HSE06//r2SCAN+rVV10 gives a rearranged form of α-cristobalite SiO2(101) with NH2, after replacing 1.2 NH2 per nm² by Cl (1.63 nm² cell) (remark: the surface is metastable, as it has a lower form) a shift of the vacuum level from the unmodified surface (against the potential deep in the slab) of 0.67 eV.

harmonic transition-state theory on r2SCAN+rVV10//rev-vdW-DF2 gives the elementary step CH3CH2OH* + F* → CH3CH2O* + HF* on Ir(111) (remark: the same calculation in rev-vdW-DF2 missed its lab check on barriers; a lower minimum lies just before the saddle) a log10 of the forward rate constant in s⁻¹ (200 °C, per site at unit coverages) of 11.9, a log10 of the forward rate constant in s⁻¹ (300 °C, per site at unit coverages) of 12.2 and a log10 of the forward rate constant in s⁻¹ (400 °C, per site at unit coverages) of 12.5.

transition-state theory on HSE06-D3(BJ)//r2SCAN+rVV10 with a ωB97M-V cluster correction gives the reaction SiH3Cl(g) → SiH2Cl* + H* (dissociative adsorption) at the two atoms of one dimer (bare Si and bare Si) on otherwise H-covered Si(001)-2×1 (2.36 nm² cell) (remark: r2SCAN+rVV10 missed its lab check on barriers) a log10 of the rate of crossing the barrier in s⁻¹ (from the gas at 1 Torr, per free site, 400 °C) of 3.5, a log10 of the rate of crossing the barrier in s⁻¹ (from the gas at 1 Torr, per free site, 600 °C) of 3.1, a log10 of the rate of crossing the barrier in s⁻¹ (from the gas at 1 Torr, per free site, 800 °C) of 2.9, a log10 of the rate of crossing the barrier in s⁻¹ (from the gas at 1 Torr, per free site, 1000 °C) of 2.8, a log10 of the rate constant of crossing the barrier in s⁻¹ (from the adsorbed state, 400 °C) of 11.2 and a log10 of the rate constant of crossing the barrier in s⁻¹ (from the adsorbed state, 600 °C) of 11.4.

transition-state theory on PBEsol with r2SCAN+rVV10's prefactor gives a single Cu adatom on the W_0.75Si_0.25 top layer of W(110) (remark: not checked against measurements; the added element's arrangement is assumed) a rate per path of hopping in the easiest direction (25 °C) of 34000 s⁻¹, a rate per path of hopping in the easiest direction (100 °C) of 1.3e+06 s⁻¹, a rate per path of hopping in the easiest direction (250 °C) of 7.7e+07 s⁻¹ and a rate per path of hopping in the easiest direction (400 °C) of 7.6e+08 s⁻¹.

r²SCAN predicts that a Ti substitutional on Ga in InGaZnO4 (P2/m) (Ga and Zn ordered in rows, charge +1, atom: Zn with 5 O at 1.95 to 2.46 Å, 3.3 Å from the defect) has a Bader charge of Zn (ground state) of 1.32 e and a change in the Bader charge of Zn (from the perfect crystal) of -0.01 e.

r2SCAN on r2SCAN+rVV10 geometries gives a Ru atom (in C7H9Ru; bonded to 5 C, and to 3 O and Hf of the surface) of the adsorbed product of the step O-H* + Ru(EtCp)(dmpd) → O-Ru(EtCp)* + Hdmpd (dmpd = 2,4-dimethylpentadienyl) on hydroxyl-covered monoclinic HfO2(-111) with OH densities of 2.3 nm⁻² (terminal) and 2.3 nm⁻² (bridging) (coverage 0.76 per nm²) (remark: the product may have lower forms) a Bader charge of Ru (ground state) of 0.79 e, a Bader charge of Ru (with the core hole, counting its charge) of 0.61 e and an adsorbate's gain of Bader electrons with the core hole (which overstates the charge transfer) of 0.45.

r2SCAN+rVV10 predicts that a lone Ag atom adsorbed on Cu(100) with both in-plane lattice constants expanded by 1.5% (remark: this method missed its lab check on metal adatoms) has an adsorption energy from the free atom (negative if bound) of -2.867 eV.

LDA predicts that wurtzite AlN with 16.7% Zn and 16.7% Ti on the cation sublattice ((0001) film at +2% biaxial strain, one quasi-random Al32Zn8Ti8N48 cell) (remark: not checked against measurements) has a longitudinal sound speed along c at open circuit of 8.37 km/s.

GGA-PBEsol predicts that two layers of pseudomorphic Rh on Ru(0001) (remark: the added element's arrangement is assumed) has a d-band centre of top-layer Rh relative to the Fermi level of -1.79 eV.

r2SCAN ΔSCF predicts that an O atom (bonded to 1 Ti at 1.79 Å and 1 Hf at 1.99 Å with an angle of 148°; bonded to the added Ti; 4.2 Å into the monoclinic HfO2(010) from the electrode's outer plane) at Ti on Hf's site (3.3 Å into the monoclinic HfO2(010) from the electrode's outer plane) in a stack of MIM structure with a monoclinic HfO2(010) dielectric and TiN(001) electrodes (remark: atoms' shifts narrowly missed their lab check; one small model of the interface; the stack has a lower, rebuilt form; includes a wider rearrangement of the stack) has a core-level O 1s binding-energy shift (relative to the same atom without the defect) of 0.17 eV.

r²SCAN predicts that substitutional Y on an Al site near the amorphous Al2O3/amorphous In3GaZn2O8 interface (0.5 Å into the amorphous In3GaZn2O8 from interface 1, at a site bonded to 5 O, Fermi level at the VBM of amorphous In3GaZn2O8, against hcp Y and fcc Al) (remark: one site in one model; not checked against measurements) has a formation energy (charge 0) of -0.59 eV.

a mean-field microkinetic model on rev-vdW-DF2 (worse than guessing on published processes) predicts that a thermal ALD recipe for NiSi2 that doses Ni(Me-amd)2 and then SiH3Cl onto the Si-terminated NiSi2(111) substrate (doses: 10 Pa for 2 s then 100 Pa for 10 s, with 5 s purges, Me-amd: N,N'-dimethylacetamidinate) (remark: this model missed its lab check; growth from the precursor alone may be false; the precursor already loosens a ligand as it lands; the model has no sink for the precursor's carbon, so any that stays limits growth; saturation is unsure, as dense layers rebuild the surface; no growth of NiSi2, with solid Si3N4 favoured; that may be false, as this functional puts deposition too far uphill; not yet steady) has a net Ni growth per cycle (100 °C) of 0.0077 atoms/nm² and a net Si growth per cycle (100 °C) of 0.00 atoms/nm².

HSE06 on r2SCAN geometries gives an O atom (bonded to 3 In; to 3 In and 1 Zn without the defect; 2.95 Å from the defect) at interstitial H (charge +1; as a hydroxyl; nearest metals In at 2.5 Å, Zn at 2.5 Å, Zn at 2.5 Å, Zn at 2.7 Å and In at 2.8 Å) in a-InGaZnO (In:Ga:Zn = 1:1:4) (remark: such values missed their lab check; a learned potential made the glass; includes a lasting rearrangement of the glass) a quadrupole coupling C_Q of ¹⁷O of 4.31 MHz.

r2SCAN + T-matrix and Boltzmann transport gives a H substitutional on C in 4H-SiC (4H polytype, quasi-cubic (k) C site, charge +1, H relaxed off the site, no free-carrier scattering, 1e20 defects/cm³, averaged over directions) (remark: this method missed its lab check on dopants that give free carriers; the defect's scattering is probably a little low) a lattice thermal conductivity at 300 K (free paths limited by boundaries to 20 nm) of 23.4 W/(m K), a lattice thermal conductivity at 300 K (free paths limited by boundaries to 100 nm) of 44.9 W/(m K) and a lattice thermal conductivity at 300 K (free paths limited by boundaries to 1000 nm) of 66.6 W/(m K).

r²SCAN predicts that Zr5Sb4 (P6_3/mcm) (r2SCAN structure) has a mean Fermi velocity of 3.79 ×10⁵ m/s.

PBEsol on r2SCAN+rVV10 geometries gives wurtzite Al0.583Ga0.417N, 180° domain wall, (10-10) wall plane (the zigzag inversion boundary IDB*, one random arrangement of 216 sites) (remark: not checked against measurements) a wall energy of 288 mJ/m² and a mean barrier for the wall to move one step, held flat of 524 mJ/m².

r²SCAN predicts that interstitial hydrogen close to the interface between Al2SiO5 and GaN(0001) (5.1 Å into the GaN from interface 2, the N face, (000-1), of GaN against Al2SiO5, bonded to 1 Ga + 1 N at charge +1, bonded to 3 Ga at charge -1) (remark: one site in one model; one charge is only metastable; the same calculation in HSE06 missed its lab check) has a transition level above valence band of GaN (+1/0) of 2.97 eV.

r2SCAN-D4/SMD//B3LYP-D4 with no outer waters predicts that the aqueous conversion of [In(C6H4O2)(OH)(H2O)3] (octahedral, singlet, ligand bound by 2 phenolic O) to [In(C6H4O2)(OH)(H2O)4] (pentagonal bipyramidal, singlet, ligand bound by 2 phenolic O) (balanced by liquid water; ligand, in any protonation state: catecholate) (remark: not checked against measurements) has a standard Gibbs energy change at 25 °C of 18.8 kJ/mol.

HSE predicts that a Te substitutional on O in m-ZrO2 (on the O site with 3 Zr neighbours at a mean 2.09 Å, net spin 0 μB at charge +2 and 1 μB at charge +1, in a metastable form at charge +1) (remark: it has rearranged away from the named sites; one charge is never the lowest (negative U)) has a mass-weighted displacement ΔQ between the charge states (+2/+1) of 4.31 amu^½ Å and a largest displacement of an atom between the charge states (+2/+1) of 0.37 Å.

optB88-vdW//r2SCAN+rVV10 predicts that the reaction SiH2(NEt2)2 → C8H21N2Si* + H* (by C-H scission; SiH2(NEt2)2 = bis(diethylamino)silane) at a full inhibitor layer of butanethiol (bound by BuSH → C4H9S* + ½ H2; 5.9 per nm²), less one molecule per cell, on bare Mo(110) (1.54 nm² cell) (remark: not checked against measurements; an unconfirmed saddle) has a transition-state energy (relative to the separated reactants) of 0.96 eV, an activation barrier (from the adsorbed state) of 1.73 eV and a shift of the transition-state energy by the inhibitor (inhibited less uninhibited surface, each at its best site) of 3.39 eV.

r2SCAN+rVV10 gives the reaction Si-H + H2 → Si-H + H2 of one molecule with one Si-H bond in hydrogenated amorphous silicon carbon nitride (SiCN:H) with 39 at.% H (model composition Si36N22C28H54) (at one 1.49 Å bond picked as typical, with the attacked Si bonded to 1 H, 1 N and 2 C, and the leaving H to 1 Si, in the product) (remark: the glass is a bond-switching model) a Bader charge of the attacked Si of 2.83 e and a Bader charge of the molecule's attacking H of -0.67 e.

DD-PBE0 on HSE06 geometries predicts that an As substitutional on Zn in wurtzite ZnO (P6_3mc) (charge +2, spin 1/2, about C3v symmetry, nucleus: Zn with 4 O at 1.94 to 2.16 Å, 3.35 Å from the atom with the most spin, mean of 3 alike) (remark: this charge is never the stable one; the isotropic part lacks core polarization) has an isotropic ⁶⁷Zn hyperfine coupling a of 2.19 MHz and an axial ⁶⁷Zn hyperfine coupling b (A∥ = a + 2b) of 0.25 MHz.

HSE06 on r2SCAN geometries gives an O atom (bonded to 2 In and 2 Zn; 3.27 Å from the defect) at interstitial H (charge +1; as a hydroxyl; nearest metals Zn at 2.3 Å, In at 2.6 Å, In at 2.8 Å, In at 2.9 Å and Zn at 3.2 Å) in amorphous oxide of In and Zn in the atomic ratio 1:2 (remark: such values missed their lab check; a learned potential made the glass) a quadrupole coupling C_Q of ¹⁷O of -1.50 MHz.

a collision-limit estimate on r2SCAN-D4//PBE0-D3(BJ) predicts that the gas-phase reaction AlCl → Al + Cl (remark: not checked against measurements) has a log10 of an upper bound on the high-pressure rate constant in s⁻¹ (200 °C) of -40.0, a log10 of an upper bound on the high-pressure rate constant in s⁻¹ (300 °C) of -30.4 and a log10 of an upper bound on the high-pressure rate constant in s⁻¹ (400 °C) of -23.6.